When GaSeBr (space group R3m) is calculated with HSE06+D3, the theoretical band gap is 2.72 eV.
We ran HSE06 hybrid DFT on BaTm2O4 (space group Pnma) (remark: 4f levels left out) and found that its theoretical band gap is 4.81 eV.
When Sn₂Sb (space group R-3m) is calculated with rev-vdW-DF2, the theoretical band gap is 0.00 eV.
When WZr₇B₁₆ (space group P6/mmm) is calculated with r2SCAN meta-GGA, the theoretical band gap is 0.00 eV.